First-principles data

## gaseous TaCl(OEt), name: chloro(ethoxo)tantalum
G0W0@ωB97X-D3(BJ)//ωB97X-D3(BJ) results
remark: not checked against measurements; a ground state's spin is unsure; spin-contaminated
ionization energy of occupied level 13, counted from the highest, degenerate levels grouped: 21.1 eV
ionization energy of occupied level 14, counted from the highest, degenerate levels grouped: 24.4 eV
ionization energy of occupied level 15, counted from the highest, degenerate levels grouped: 24.5 eV
ionization energy of occupied level 16, counted from the highest, degenerate levels grouped: 31.1 eV

## LaF3(0001), ligand transfer F* + SiFCl3 → Cl* + SiF2Cl2, which hands Cl to a top La atom (originally bonded to 9 F), 1.33 nm² cell
HSE06-D3(BJ)//r²SCAN+rVV10 results
remark: not checked against measurements
energy of the most stable bound state found, relative to the separated reactants: -1.50 eV